DFT results

With DFT-r2SCAN, we obtain for the thallium lead molybdenum selenide Tl₂PbMo₃Se₄ (P2₁/m, no. 11) a mean atomic volume of 26.6 Å³ per atom.

With DFT-r2SCAN, we obtain for the molybdenum nickel carbide Mo₃NiC₄ (Immm, no. 71) a mean atomic volume of 9.7 Å³ per atom.